{"compound": "trigonal Sn2Nb3HfC2", "space_group": "P3m1", "method": "DFT-r2SCAN", "total DOS at the Fermi energy calculated with SOC [per eV per atom]": 0.50}
{"compound": "tetragonal UY2As3", "space_group": "I4/mmm", "method": "DFT-r2SCAN", "total DOS at the Fermi energy calculated with SOC [per eV per atom]": 0.34}
{"compound": "orthorhombic Sn8Ni3La4", "space_group": "Pmm2", "method": "DFT-r2SCAN", "total DOS at the Fermi energy calculated with SOC [per eV per atom]": 0.45}
{"compound": "tetragonal W2V5Ti", "space_group": "I4/mmm", "method": "DFT-r2SCAN", "total DOS at the Fermi energy calculated with SOC [per eV per atom]": 1.16, "cohesive energy with SOC [eV per atom]": 5.38}
{"compound": "tetragonal PtPdLaGe2", "space_group": "P4/nmm", "method": "DFT-r2SCAN", "total DOS at the Fermi energy calculated with SOC [per eV per atom]": 0.50}
{"compound": "hexagonal VTaP", "space_group": "P-62m", "method": "DFT-r2SCAN", "total DOS at the Fermi energy calculated with SOC [per eV per atom]": 0.43, "cohesive energy with SOC [eV per atom]": 6.07}
{"compound": "orthorhombic TaCrCuS4", "space_group": "Imma", "method": "DFT-r2SCAN", "total DOS at the Fermi energy calculated with SOC [per eV per atom]": 0.33, "cohesive energy with SOC [eV per atom]": 4.76}
{"compound": "tetragonal SnAu2AgBa", "space_group": "I-4m2", "method": "DFT-r2SCAN", "total DOS at the Fermi energy calculated with SOC [per eV per atom]": 0.40}
{"compound": "orthorhombic Hf2BaF11", "space_group": "Ibam", "method": "DFT-r2SCAN", "total DOS at the Fermi energy calculated with SOC [per eV per atom]": 0.84}
{"compound": "Ir11Zn6B5", "space_group": "Pmm2", "method": "DFT-r2SCAN", "total DOS at the Fermi energy calculated with SOC [per eV per atom]": 0.26, "cohesive energy with SOC [eV per atom]": 5.30}
{"compound": "tetragonal Au2Ag2ZrMg2Sc", "space_group": "P-4m2", "method": "DFT-r2SCAN", "total DOS at the Fermi energy calculated with SOC [per eV per atom]": 0.59}
{"compound": "orthorhombic Nb2TaCaO8", "space_group": "Cmmm", "method": "DFT-r2SCAN", "total DOS at the Fermi energy calculated with SOC [per eV per atom]": 0.03, "cohesive energy with SOC [eV per atom]": 6.77}
{"compound": "tetragonal Al4PtNi15", "space_group": "P4/mmm", "method": "DFT-r2SCAN", "total DOS at the Fermi energy calculated with SOC [per eV per atom]": 0.78, "cohesive energy with SOC [eV per atom]": 4.74}
{"compound": "monoclinic AgPtSr5", "space_group": "P21/m", "method": "DFT-r2SCAN", "total DOS at the Fermi energy calculated with SOC [per eV per atom]": 0.72}
{"compound": "MgHf2Sn", "space_group": "P4/mmm", "method": "DFT-r2SCAN", "total DOS at the Fermi energy calculated with SOC [per eV per atom]": 0.70}
{"compound": "tetragonal Sn7AgBa2", "space_group": "P-4m2", "method": "DFT-r2SCAN", "total DOS at the Fermi energy calculated with SOC [per eV per atom]": 0.35}
{"compound": "Rh8PdPt2", "space_group": "C2/m", "method": "DFT-r2SCAN", "total DOS at the Fermi energy calculated with SOC [per eV per atom]": 1.45}
{"compound": "tetragonal Ru2NpSi2", "space_group": "I4/mmm", "method": "DFT-r2SCAN", "total DOS at the Fermi energy calculated with SOC [per eV per atom]": 0.51}
{"compound": "La8PdAu2", "space_group": "C2/m", "method": "DFT-r2SCAN", "total DOS at the Fermi energy calculated with SOC [per eV per atom]": 0.85}
{"compound": "tetragonal CuPt2Mg", "space_group": "P4/mmm", "method": "DFT-r2SCAN", "total DOS at the Fermi energy calculated with SOC [per eV per atom]": 0.45, "cohesive energy with SOC [eV per atom]": 4.52}
{"compound": "orthorhombic Hf5Ge4", "space_group": "Pnma", "method": "DFT-r2SCAN", "total DOS at the Fermi energy calculated with SOC [per eV per atom]": 0.37}
{"compound": "orthorhombic Ir5Ni", "space_group": "Pmmn", "method": "DFT-r2SCAN", "total DOS at the Fermi energy calculated with SOC [per eV per atom]": 1.19, "cohesive energy with SOC [eV per atom]": 6.06}
{"compound": "tetragonal Zn3Au4MgY2", "space_group": "P-4m2", "method": "DFT-r2SCAN", "total DOS at the Fermi energy calculated with SOC [per eV per atom]": 0.43}
{"compound": "SrPd4Sn12", "space_group": "Im-3", "method": "DFT-r2SCAN", "total DOS at the Fermi energy calculated with SOC [per eV per atom]": 0.44}